r²SCAN gives MoNi4 on Si(001) an interfacial energy of -0.25 J m-2.